DFT-r2SCAN gives BaAgZnF7 in P2_1/c a compression modulus of 59 GPa.

DFT-r2SCAN predicts that Ca3Al2As4 in C2/c has a compression modulus of 55 GPa.

DFT-r2SCAN predicts that ScCo2Ni4 in I4/mmm has a compression modulus of 176 GPa.

DFT-r2SCAN gives LuPd2Si2 in I4/mmm a compression modulus of 146 GPa.

DFT-r2SCAN gives MgNi2-type TaZn2 a compression modulus of 169 GPa.

r²SCAN+rVV10 gives Sr3SbAs in P2_1/c a compression modulus of 34 GPa.

DFT-r2SCAN predicts that MoMnPt2 in P4/mmm has a compression modulus of 221 GPa.

r²SCAN+rVV10 gives C9H8N4 in P4_2/n a compression modulus of 11 GPa.